r²SCAN+D4 gives C4H8S2Br2 (C2) a density ρ of 2.15 g/cm3 and an energy relative to the most stable decomposition products of 72 meV per atom.